Calculated properties

r²SCAN+rVV10 run on calcium manganese antimonide CaMn2Sb2 [P-3m1, trigonal] finished: G = 28 GPa, Young's modulus E = 70 GPa